Simulation summary

1. SmBi2O4I (P4/mmm), hole carriers: r2SCAN + SOC maximum PF/τ at 300 K 17 ×10¹⁰ W/(m K² s), maximum PF/τ at 600 K 33 ×10¹⁰ W/(m K² s), maximum PF/τ at 900 K 49 ×10¹⁰ W/(m K² s)
2. Zn4P6ON12 (I-43m), free carriers (electrons): r2SCAN + SOC maximum PF/τ at 300 K 9.6 ×10¹⁰ W/(m K² s), maximum PF/τ at 600 K 16 ×10¹⁰ W/(m K² s), maximum PF/τ at 900 K 17 ×10¹⁰ W/(m K² s)
3. Zn2NF (Pna21), free carriers (electrons): r2SCAN + SOC maximum PF/τ at 300 K 2.5 ×10¹⁰ W/(m K² s), maximum PF/τ at 600 K 6.9 ×10¹⁰ W/(m K² s), maximum PF/τ at 900 K 13 ×10¹⁰ W/(m K² s)
4. Cd4ZnSe5 (R3m), free carriers (electrons): HSE06 + SOC maximum PF/τ at 300 K 1.4 ×10¹⁰ W/(m K² s), maximum PF/τ at 600 K 3.7 ×10¹⁰ W/(m K² s), maximum PF/τ at 900 K 6.6 ×10¹⁰ W/(m K² s)
5. BaAg2SnSe2S2 (C2), hole carriers: HSE06 + SOC maximum PF/τ at 300 K 2.9 ×10¹⁰ W/(m K² s), maximum PF/τ at 600 K 7.8 ×10¹⁰ W/(m K² s), maximum PF/τ at 900 K 14 ×10¹⁰ W/(m K² s)
6. Ba4Ti3O10 (Fmm2), hole carriers: r2SCAN + SOC maximum PF/τ at 300 K 18 ×10¹⁰ W/(m K² s), maximum PF/τ at 600 K 28 ×10¹⁰ W/(m K² s), maximum PF/τ at 900 K 34 ×10¹⁰ W/(m K² s)
7. YbMgSn (P-62m), free carriers (electrons): r2SCAN + SOC (remark: The undoped crystal's own electrons and holes change the coefficient by 10 μV/K or more up to 10²⁰ per cm³ at 300 K, up to 10²¹ at 600 K and up to 10²¹ at 900 K, and the second set's often at heavier doping and lower temperature too. Those values hang on the overlap, and on giving electrons and holes the same relaxation time. r2SCAN can close a real gap) maximum PF/τ at 300 K 42 ×10¹⁰ W/(m K² s), maximum PF/τ at 600 K 86 ×10¹⁰ W/(m K² s), maximum PF/τ at 900 K 82 ×10¹⁰ W/(m K² s)
8. RbLaO2 (R-3m), hole carriers: HSE06 + SOC maximum PF/τ at 300 K 26 ×10¹⁰ W/(m K² s), maximum PF/τ at 600 K 43 ×10¹⁰ W/(m K² s), maximum PF/τ at 900 K 48 ×10¹⁰ W/(m K² s)
9. Na2S·5H2O (Cmcm), free carriers (electrons): r2SCAN + SOC maximum PF/τ at 300 K 2.7 ×10¹⁰ W/(m K² s), maximum PF/τ at 600 K 7.5 ×10¹⁰ W/(m K² s), maximum PF/τ at 900 K 14 ×10¹⁰ W/(m K² s)
10. HoCuGe (P63/mmc), free carriers (electrons): r2SCAN + SOC (remark: The undoped crystal's own electrons and holes change the coefficient by 10 μV/K or more up to 10²¹ per cm³ at 300 K, up to 10²¹ at 600 K and up to 10²¹ at 900 K, and the second set's often at heavier doping and lower temperature too. Those values hang on the overlap, and on giving electrons and holes the same relaxation time. r2SCAN can close a real gap. In the DFT code and without spin-orbit coupling, HSE06 gives these bands no gap) maximum PF/τ at 300 K 4.1 ×10¹⁰ W/(m K² s), maximum PF/τ at 600 K 16 ×10¹⁰ W/(m K² s), maximum PF/τ at 900 K 29 ×10¹⁰ W/(m K² s)
11. Ba2NdBiO6 (C2/m), electrons: r2SCAN + SOC maximum PF/τ at 300 K with a Seebeck coefficient of at least 100 μV/K in magnitude 3.3 ×10¹⁰ W/(m K² s), maximum PF/τ at 600 K with a Seebeck coefficient of at least 100 μV/K in magnitude 20 ×10¹⁰ W/(m K² s)
12. Pb2TiO4 (Pnma), free carriers (electrons): HSE06 + SOC maximum PF/τ at 300 K 8.2 ×10¹⁰ W/(m K² s), maximum PF/τ at 600 K 17 ×10¹⁰ W/(m K² s), maximum PF/τ at 900 K 22 ×10¹⁰ W/(m K² s)
13. scheelite-type HfSiO4, free carriers (electrons): r2SCAN + SOC (remark: The electrons are so heavy that they may hop rather than move in bands, which the calculation assumes) maximum PF/τ at 300 K 19 ×10¹⁰ W/(m K² s), maximum PF/τ at 600 K 20 ×10¹⁰ W/(m K² s), maximum PF/τ at 900 K 21 ×10¹⁰ W/(m K² s)
14. SrPt4P6 (C2/c), free carriers (electrons): r2SCAN + SOC (remark: The undoped crystal's own electrons and holes change the coefficient by 10 μV/K or more up to 10¹⁸ per cm³ at 600 K and up to 10¹⁹ at 900 K, and the second set's often at heavier doping and lower temperature too. Those values hang on the gap, and on giving electrons and holes the same relaxation time. r2SCAN usually makes a gap too narrow. HSE06 gives these bands a gap of 0.84 eV) maximum PF/τ at 300 K with a Seebeck coefficient of at least 100 μV/K in magnitude 5.5 ×10¹⁰ W/(m K² s), maximum PF/τ at 600 K with a Seebeck coefficient of at least 100 μV/K in magnitude 18 ×10¹⁰ W/(m K² s)
15. BaAg2SiTe3S (Cm), holes: r2SCAN + SOC (remark: The undoped crystal's own electrons and holes change the coefficient by 10 μV/K or more up to 10¹⁸ per cm³ at 900 K, and the second set's often at heavier doping and lower temperature too. Those values hang on the gap, and on giving electrons and holes the same relaxation time. r2SCAN usually makes a gap too narrow. HSE06 gives these bands a gap of 1.28 eV) maximum PF/τ at 300 K with a Seebeck coefficient of at least 100 μV/K in magnitude 2.7 ×10¹⁰ W/(m K² s), maximum PF/τ at 600 K with a Seebeck coefficient of at least 100 μV/K in magnitude 7.8 ×10¹⁰ W/(m K² s), maximum PF/τ at 900 K with a Seebeck coefficient of at least 100 μV/K in magnitude 23 ×10¹⁰ W/(m K² s)
16. CaTiF6 (Fm-3m), hole carriers: r2SCAN + SOC (remark: The holes are so heavy that they may hop rather than move in bands, which the calculation assumes) maximum PF/τ at 300 K 27 ×10¹⁰ W/(m K² s), maximum PF/τ at 600 K 29 ×10¹⁰ W/(m K² s), maximum PF/τ at 900 K 28 ×10¹⁰ W/(m K² s)